Simulation summary

GFN1-xTB (tight binding) predicts that GeSi4 [R3m] (+1% uniaxial strain along [0001]) has a direction-averaged hole mass mh (harmonic mean) of 0.275 m_e, a strain energy Es of 0.926 meV per atom and a uniaxial stress (tension positive) of 1.328 GPa.